We ran SevenNet-0 (machine-learned potential) on Ti4Zn3 [No. 191] and found that its single-crystal elastic constant C44 is 24.52 GPa, its ν (Hill average) is 0.404, its speed of sound (longitudinal, polycrystalline) is 4.892 km/s, its transverse wave speed c_T in a polycrystalline solid is 1.966 km/s and its Debye temperature Θ_D from the average sound velocity is 266.7 K. When rock-salt tantalum monocarbide [No. 225] ((110) biaxial strain, ε = -0.5%) is calculated with AM05 (remark: without LO-TO splitting), the maximum zone-center phonon frequency (no LO-TO splitting) is 589 cm-1. When aluminium phosphide [No. 136] is calculated with RPA@r2SCAN, the ΔE_f is -0.7 eV atom⁻¹. In experiments on AlP (F-43m), the formation enthalpy is -164.5 kJ/mol, or -0.8525 eV/atom (298 K, relative to white phosphorus). When Au2AgInSb [No. 156] is calculated with DFT-HSE06 (remark: doubtful: it relaxed to a cell whose proportions differ from the given one's by over 8%; without LO-TO splitting), the maximum zone-center phonon frequency (no LO-TO splitting) is 119 cm-1. We ran DFT-PBEsol on InAl4As4Bi [No. 160] (remark: doubtful) and found that its phonon thermal conductivity along the c-axis at 300 K is 6.291 W/(m·K). We ran DFT-PBEsol on Pt2CuZn [No. 139] and found that its Debye temperature Θ_D from the average sound velocity is 291.9 K. We ran DFT-HSE06 on LaCuS2 [No. 156] (shear strain of +0.75% between the [0001] and [1-100] directions) and found that its average nearest-neighbor distance is 2.478 Å, its minimum first-shell distance around La is 2.803 Å and its first-shell La bond distance (max.) is 2.950 Å. We ran r2SCAN+D3(BJ) on SnMoS3Te [No. 156] and found that its ΔE_f is -0.5 eV atom⁻¹.